First-principles data

Formula	Case	Theory	Remark	Solute-induced increase in specific grain boundary resistance [fΩ m²]	RA product [fΩ m²]	Mean electron reflectance [%]	Landauer conductance per unit cross-sectional area [×10¹⁵ S/m²]
S at the Σ13 (510)[001] symmetric tilt grain boundary in bcc Mo	interstitial, 1.32 solute atoms per nm²	LAK + Landauer transport	the same calculation in r2SCAN missed its lab check on pure metals' clean boundaries; may not be converged	0.056	0.681	44.8	0.6578